First-principles data

We ran RPBE//rev-vdW-DF2 on the bond-breaking step N2H4* → NH2NH* + H* on oxygen-precovered molybdenum (110), 10.7 O nm⁻² (1.12 nm² of surface per periodic cell) (remark: the layer has a lower arrangement that the search missed; the barrier may be too high, as the path starts above the reactants' lowest state; any barrier to entering the layer is left out) and found that its Ea,app (from the gas-phase reactant) is 0.24 eV.

When the reaction SiH3F* → SiH3* + F* on Ru(0001) is calculated with r2SCAN+rVV10//rev-vdW-DF2 (remark: the same calculation in rev-vdW-DF2 missed its lab check; it probably has a faster way to split; only an estimate, as no saddle converged; a reactant or product has no intact minimum), the Ea,app (from the gas-phase reactant) is -1.83 eV.